Computed values

formula; space group; theory; maximum first-shell bond length around aluminum [angstrom]
Al3GaSb2Bi2; Fmm2, no. 42; HSE06; 2.735